| crystal | space group | case | functional | remark | result |
|---|---|---|---|---|---|
| Y5AgZn2 | Fmmm | La atom occupying an Y lattice site (LaY) (15-fold site), 1/20 substitution | HSE06 | - | substitution energy 0.21 eV |
| SrPtGa6 | P4/mmm | neutral antisite Ga on the Pt sublattice (GaPt), 32-atom simulation cell | HSE06 | doubtful | density of states within about 0.4 eV of the Fermi level 0.217 states/eV per atom |
| MgZrIrIn | F-43m | (110) surface plane, 6.9 Å thin film | MACE-MPA-0 (machine-learned potential) | - | surface energy 1.12 J/m2 |
| NaCN4H3O | Pmma | B substituting for C, 1 in 4 | LDA | - | calculated widest gap near the Fermi level 3.224 eV; calculated gap between filled and empty levels 0.336 eV |
| Sn4Hg2SeS2Te3 | Pm | - | HSE06 | - | calculated band gap 0.74 eV |
| In2AlF6 | C2/m | O atom occupying a F lattice site (OF) (2-fold site), O doping level: 8.33% | PBEsol | doubtful: the average over energy may be far from the value at the Fermi level itself, and can even change the other way | density of states within about 0.4 eV of the Fermi level 0.147 states/eV per atom |
| Sc4AgZn2Al | R-3m | neutral Sc-on-Al antisite, 32-atom cell, from the pure elements | optB88-vdW | doubtful: it includes the strain energy of another functional's geometry | formation energy 1.83 eV |
| CaPtGa5 | P4/mmm | Al atom occupying a Ga lattice site (AlGa) (12-fold site), 1/20 substitution | PBEsol | - | density of states within about 0.4 eV of the Fermi level 0.298 states/eV per atom |
| ScGaO3 | R3 | neutral interstitial Ga (Ga_i), relative to the pure elements, supercell of 40 atoms | PET-OMat-S+D3(BJ) (machine-learned potential) | - | formation energy 2.67 eV |
| Hf2Ru | P4/mmm | (110) surface plane, 6.8 Å thin film | HSE06 | doubtful: it includes the strain energy of another functional's geometry | surface energy 2.14 J/m2 |
| TiCu2Ge | P4/mmm | neutral B interstitial (B_i), 32-atom simulation cell | r²SCAN+D3(BJ)-ATM | - | density of states within about 0.4 eV of the Fermi level 0.460 states/eV per atom |
| Nb3Se4 | P6_3/m | - | HSE06 | - | density of states within about 0.4 eV of the Fermi level 0.271 states/eV per atom |
| wurtsalt ZnZrN2 | - | - | HSE06 | - | calculated widest gap near the Fermi level 3.260 eV; calculated gap between filled and empty levels 3.260 eV |
| SrN6 | Fddd | (010) surface plane, 5.7 Å thin film | PBEsol | - | surface energy 0.31 J/m2 |
| Ga2AlN3 | Pm | neutral missing N atom (VN) (site 4 of 6), relative to the pure elements, supercell of 48 atoms | HSE06 | - | formation energy 5.51 eV |
| GaAlNAs | Pmn2_1 | (100) surface plane, 5.2 Å thin film | mBEEF | - | electron affinity 4.21 eV |